First-principles data

Within WC, tetragonal TaNbFe2Co2Ga2 (P-4m2) (remark: doubtful: the result may have an error that comes from the set-up or the analysis) is found to have an orbital moment of the most magnetic element of 0.006 μB. hexagonal Fe3Si (P63/mmc) was studied in r2SCAN meta-GGA (remark: doubtful), where its orbital moment of the most magnetic element equals 0.045 μB. tetragonal Co2Cu2Al (I4/mmm) was studied in DFT-LDA, where its orbital moment of the most magnetic element equals 0.019 μB, its Poisson's ratio (Hill average) equals 0.343, its longitudinal speed of sound in a polycrystal equals 6.011 km/s, its transverse speed of sound in a polycrystal equals 2.938 km/s and its elastic Debye temperature equals 445.3 K. tetragonal Ba2CoN2(001) (I4/mmm) (19.0 Å film) was studied in r2SCAN meta-GGA (remark: doubtful), where its orbital moment of the most magnetic element equals 0.106 μB.